Simulation summary

With ωB97M-V//ωB97X-D3(BJ), we obtain for the WCl2 + Br channel of gas-phase WCl2Br dissociation (remark: not checked against measurements; a ground state's spin is unsure) an energy required to break the bond at T = 0 K of 3.74 eV.

Calculations on the gas-phase dissociation CuCp(thf) → Cu(thf) + Cp (thf: tetrahydrofuran) with PBE0-D3(BJ)//ωB97X-D3(BJ) (remark: not checked against measurements) yield an energy required to break the bond at T = 0 K of 2.96 eV.

With PBE0-D3(BJ)//ωB97X-D3(BJ), we obtain for vapor-phase Ti(NH2)3 splitting into neutral Ti(NH2)2 and NH2 fragments (remark: not checked against measurements) an energy required to break the bond at T = 0 K of 3.99 eV.

With B2GP-PLYP-D3(BJ)//ωB97X-D3(BJ), we obtain for the gas-phase dissociation Mo(EtCp)(NO) → Mo(NO) + EtCp (remark: not checked against measurements; a ground state's spin is unsure; spin-contaminated) an energy required to break the bond at T = 0 K of 3.86 eV.

Calculations on the gas-phase dissociation Mo(NtBu)2H2 → Mo(NtBu)H2 + NtBu with B2GP-PLYP-D3(BJ)//ωB97X-D3(BJ) (remark: not checked against measurements; the double hybrid and the other functionals disagree) yield an energy required to break the bond at T = 0 K of 5.71 eV.

Calculations on the gas-phase dissociation Co(CO)2(NO) → Co(CO)(NO) + CO with r2SCAN-D4//ωB97X-D3(BJ) (remark: not checked against measurements) yield an energy required to break the bond at T = 0 K of 1.88 eV.

Calculations on the gas-phase dissociation GeMe(NH2) → GeMe + NH2 with r2SCAN-D4//ωB97X-D3(BJ) (remark: not checked against measurements) yield an energy required to break the bond at T = 0 K of 3.65 eV.

With ωB97M-V//ωB97X-D3(BJ), we obtain for the gas-phase dissociation SiCl(OH)3 → Si(OH)3 + Cl (remark: not checked against measurements) an energy required to break the bond at T = 0 K of 5.16 eV.

Calculations on vapor-phase ZrO(OH) splitting into neutral ZrO and OH fragments with ωB97M-V//ωB97X-D3(BJ) (remark: not checked against measurements; a ground state's spin is unsure; spin-contaminated) yield an energy required to break the bond at T = 0 K of 5.10 eV.

Calculations on the TeI3 + I channel of gas-phase TeI4 dissociation with CCSD(T)//ωB97X-D3(BJ) (remark: not checked against measurements) yield an energy required to break the bond at T = 0 K of 1.01 eV.

Calculations on the gas-phase dissociation toluene → Ph + CH3 with r2SCAN-D4//ωB97X-D3(BJ) (remark: not checked against measurements) yield an energy required to break the bond at T = 0 K of 4.01 eV.

Calculations on the gas-phase dissociation TeH(OSiMe3) → Te(OSiMe3) + H with r2SCAN-D4//ωB97X-D3(BJ) (remark: not checked against measurements) yield an energy required to break the bond at T = 0 K of 2.53 eV.

With r2SCAN-D4//ωB97X-D3(BJ), we obtain for vapor-phase Rh(PF3)2 splitting into neutral Rh(PF3) and PF3 fragments (remark: not checked against measurements) an energy required to break the bond at T = 0 K of 1.81 eV.

Calculations on the gas-phase dissociation SiMe(OH)3 → Si(OH)3 + CH3 with B2GP-PLYP-D3(BJ)//ωB97X-D3(BJ) (remark: not checked against measurements) yield an energy required to break the bond at T = 0 K of 4.05 eV.

Calculations on the gas-phase dissociation Ru(CO)(PH3) → Ru(CO) + PH3 with PBE0-D3(BJ)//ωB97X-D3(BJ) (remark: not checked against measurements; a ground state's spin is unsure) yield an energy required to break the bond at T = 0 K of 1.35 eV.

With ωB97M-V//ωB97X-D3(BJ), we obtain for the gas-phase dissociation ZnH(OiPr) → Zn(OiPr) + H (remark: not checked against measurements) an energy required to break the bond at T = 0 K of 3.47 eV.

With B2GP-PLYP-D3(BJ)//ωB97X-D3(BJ), we obtain for the gas-phase dissociation GeCl4(PMe3) → GeCl4 + PMe3 (remark: not checked against measurements) an energy required to break the bond at T = 0 K of 0.48 eV.

Calculations on the gas-phase dissociation TaCl2(OH) → TaCl2 + OH with ωB97M-V//ωB97X-D3(BJ) (remark: not checked against measurements; a ground state's spin is unsure; spin-contaminated) yield an energy required to break the bond at T = 0 K of 5.56 eV.

Calculations on the gas-phase dissociation GaMe(OEt) → Ga(OEt) + CH3 with ωB97M-V//ωB97X-D3(BJ) (remark: not checked against measurements) yield an energy required to break the bond at T = 0 K of 0.85 eV.

Calculations on the WI5 + I channel of gas-phase WI6 dissociation with r2SCAN-D4//ωB97X-D3(BJ) (remark: not checked against measurements; the neutral has a lower form) yield an energy required to break the bond at T = 0 K of 0.94 eV.

With ωB97M-V//ωB97X-D3(BJ), we obtain for the GeOI + I channel of gas-phase GeOI2 dissociation (remark: not checked against measurements) an energy required to break the bond at T = 0 K of 1.92 eV.

Calculations on the Zn(SiH3) + H channel of gas-phase ZnH(SiH3) dissociation with r2SCAN-D4//ωB97X-D3(BJ) (remark: not checked against measurements) yield an energy required to break the bond at T = 0 K of 3.16 eV.

With PBE0-D3(BJ)//ωB97X-D3(BJ), we obtain for the Ru(OH)2 + O channel of gas-phase RuO(OH)2 dissociation (remark: not checked against measurements; a ground state's spin is unsure) an energy required to break the bond at T = 0 K of 4.58 eV.

Calculations on the gas-phase dissociation SiMeBr2 → SiMeBr + Br with r2SCAN-D4//ωB97X-D3(BJ) (remark: not checked against measurements) yield an energy required to break the bond at T = 0 K of 3.00 eV.